First-principles data

B_Al in Al3Ti(110) (Al-terminated, top-plane site) by RPBE on rescaled rev-vdW-DF2 geometries (remark: the same calculation in rev-vdW-DF2 missed its lab check on pure metals) → substitutional incorporation energy (B source: gaseous BH3 minus 3/2 H2, Al sink: crystalline Al) 0.59 eV, energy of the impurity at this site relative to the same kind of site 5.4 Å deep (negative means more stable here) -0.63 eV